| Crystal | Symmetry | Method | Result |
|---|---|---|---|
| PZT 75/25 | P1 | GW (G₀W₀@r2SCAN) | calculated bandgap 4.50 eV |
| CuPt-ordered In0.5Ga0.5As | - | r2SCAN+rVV10 | electron effective mass m* 0.03 mₑ |
| Zr2SnSiTe2 | P-4m2 | DFT (r2SCAN) | mean ε2 over 800–2500 nm (interband only, no Drude term) 14 |
| RbCeS2Cl | P21/m | r2SCAN+rVV10 shifted to the HSE06 gap | RI at 589 nm (10° from the c axis) 2.13; real part of the refractive index at 589 nm with the electric field 18° off the a axis 2.34; b-axis refractive index at 589 nm 2.70 |